Computed values

HSE06@PBE run on CsRbPtCl₆ (F4̄3m), (110) facet, 11.0 Å film finished: ionization potential = 7.90 eV
DFT-HSE06 run on ScInN2 (R-3m), (11-20) surface, 9.9 Å film finished: ionization potential = 4.82 eV